Crystal  Case  Functional  Remark  Lower bound on the transition state's imaginary frequency [cm-1]
H/Si(110) at a coverage of one H on every top-layer Si atom  etch step Br2(g) → Br (held as an anion, near the surface but with no covalent bond to it) + Br (on a further Si and its neighbour Si), with the surface's Si-Si parted (the first reaction of Br2 near the Si-Si chain bond of (*Si)(*SiH)2SiBr), periodic slab with a lateral area of 1.25 nm²  r²SCAN+rVV10  so low a frequency is only rough  48
H/Ge(111) at a coverage of one H on every top-layer Ge atom  etch step (*Ge)2GeF2 + HF(g) + H2O(g) → (*Ge)GeF3 + *GeH + H2O(g) (HF breaking the Ge-Ge back bond, with H2O as the proton's relay; once the site has reacted with 1 HF), periodic slab with a lateral area of 1.25 nm²  r²SCAN+rVV10  -  998